Calculated properties

Task: estimate the HSEsol result for BiSbAs₂ in R3m, rhombohedral (+1% uniaxial deformation along [11̄00], cell otherwise fixed).
Answer: electronic DOS in a window of about ±0.2 eV centered on the Fermi energy 0.094 states/eV per atom

Q: What does PBEsol+SOC give for WGe in P2₁3, cubic?
A: The electronic DOS in a window of about ±0.2 eV centered on the Fermi energy is 0.611 states/eV per atom.

Q: What does LAK give for Mg₂IrAl₃ in R3̄m, rhombohedral?
A: The electronic DOS in a window of about ±0.2 eV centered on the Fermi energy is 0.316 states/eV per atom.

Q: What does r2SCAN+D3(BJ)-ATM give for NaCu₄P₃ in R3̄m, rhombohedral?
A: The electronic DOS in a window of about ±0.2 eV centered on the Fermi energy is 0.425 states/eV per atom.

Task: estimate the DFT-PBEsol result for SrAg₃Ga in I4mm, tetragonal.
Answer: electronic DOS in a window of about ±0.2 eV centered on the Fermi energy 0.467 states/eV per atom, G_VRH 10.06 GPa, Young's modulus E in the Hill approximation 28.71 GPa, single-crystal elastic constant C11 95.84 GPa, single-crystal elastic constant C12 35.56 GPa and single-crystal elastic constant C13 64.17 GPa

Task: estimate the MGGAC result for vanadium carbide (VC) in Cmcm, orthorhombic (constrained to the VB lattice).
Answer: electronic DOS in a window of about ±0.2 eV centered on the Fermi energy 0.733 states/eV per atom and average electron speed at the Fermi level 3.945 10⁵ m/s

Task: estimate the mBEEF result for Zr₂Al in I4/mcm, tetragonal (constrained to the Zr₂Si lattice).
Answer: electronic DOS in a window of about ±0.2 eV centered on the Fermi energy 0.950 states/eV per atom

Q: What does vdW-DF2 give for Mg₂NiPd in Fm3̄m, cubic?
A: The electronic DOS in a window of about ±0.2 eV centered on the Fermi energy is 0.520 states/eV per atom and the average electron speed at the Fermi level is 6.017 10⁵ m/s.

Task: estimate the WC result for Hf₂TiAl in P4/mmm, tetragonal.
Answer: electronic DOS in a window of about ±0.2 eV centered on the Fermi energy 0.878 states/eV per atom and average electron speed at the Fermi level 2.253 10⁵ m/s

Q: What does DFT (LDA) give for Ti₂MoGa in P4/mmm, tetragonal?
A: The electronic DOS in a window of about ±0.2 eV centered on the Fermi energy is 0.647 states/eV per atom and the average electron speed at the Fermi level is 3.601 10⁵ m/s.

Task: estimate the DFT-HSE06 result for Ga4N2AsSb in P3m1.
Answer: electronic DOS in a window of about ±0.2 eV centered on the Fermi energy 0.192 states/eV per atom

Task: estimate the r2SCAN+SOC result for ordered PbSi₀.₂₅Ge₀.₇₅ in P3m1, trigonal (ε_biax = -2.25% in the (101̄0) plane).
Answer: electronic DOS in a window of about ±0.2 eV centered on the Fermi energy 0.143 states/eV per atom